First-principles data

- trigonal Al$_2$GaIn$_3$N$_6$ (P3m1, trigonal): PBEsol lattice parameter a 3.325 Å, unit cell dimension c 32.75 Å, ρ 5.847 g/cm3, average nearest-neighbor distance ⟨d$_{NN}$⟩ 1.978 Å, minimum distance from Ga to its nearest neighbors 1.924 Å, longest Ga–neighbour distance in the first coordination sphere 2.010 Å
- orthorhombic ordered Hf$_{0.5}$Ti$_{0.5}$Si$_2$ (Amm2, orthorhombic), +3% biaxial strain in the (001) plane: r2SCAN computed band-gap energy 0.00 eV
- GeSi2 (P3m1), -1.6% biaxial strain in the (11-20) plane: PBEsol strain component in the direction normal to (11-20) 0.863 %
- Hf3ZrO8 (P-42m), -2.25% biaxial strain in the (001) plane, other dimensions held: HSE06@PBE computed lowest direct bandgap 6.564 eV
- SnGe4Si (P3m1): r2SCAN (remark: without LO-TO splitting) highest phonon wavenumber at q = 0 (without LO–TO splitting) 389 1/cm
- nickel(II) telluride, atomically thin sheet, +3.6% biaxial strain in its plane: r2SCAN density of states within about 0.2 eV of the Fermi energy 0.824 states/eV per atom, mean in-plane 2D stress (positive = tensile) 1.574 N/m
- BaPbSn2O6 (Amm2): LAK (remark: doubtful) hole effective mass (harmonic mean over directions) 1.481 mₑ
- orthorhombic Ga$_2$InP$_3$ (C222, orthorhombic): PBEsol computed lowest direct bandgap 1.120 eV
- gallium(III) nitride, -1% biaxial strain in the (0001) plane: HSE06@PBE computed band-gap energy 3.28 eV [experiment: unstrained GaN (hexagonal, P63mc): band gap 3.4 eV]
- Fe3Sn (Fm-3m): PBEsol ρ 9.161 g/cm3, average nearest-neighbor distance ⟨d$_{NN}$⟩ 2.564 Å, lattice parameter a 5.921 Å, mean distance d$_{avg}$ of the 8 nearest atoms from the Fe site 2.564 Å
- monoclinic ordered Cd$_{0.25}$Mg$_{0.75}$Se$_{0.5}$Te$_{0.5}$ (Pm, monoclinic): PET-OMAD-S (machine-learned potential) minimum optical phonon frequency ω$_{min}$ at the Γ point (imaginary modes negative) 28.91 1/cm
- trigonal AlGa$_2$PAs$_2$ (P3m1, trigonal), -0.5% biaxial strain in the (0001) plane: LDA computed band-gap energy 0.68 eV
- tetragonal CdGePb$_2$O$_4$ (I4mm, tetragonal): rVV10 (remark: doubtful) hole effective mass (harmonic mean over directions) 7.680 mₑ
- hexagonal ordered ZnS$_{0.5}$Se$_{0.5}$ (P6$_3$mc, hexagonal): PBE lattice parameter a 3.951 Å, unit cell dimension c 12.94 Å, ρ 4.590 g/cm3, average nearest-neighbor distance ⟨d$_{NN}$⟩ 2.392 Å, minimum distance from Zn to any other atom 2.361 Å
- Pb2FeTaO6 (P4/mmm): PBEsol (remark: not the ground state) compression modulus 139 GPa
- orthorhombic In$_2$Pd$_3$Co$_3$Sb$_2$ (Pmm2, orthorhombic): PET-OMat-S (machine-learned potential) minimum optical phonon frequency ω$_{min}$ at the Γ point (imaginary modes negative) 34.61 1/cm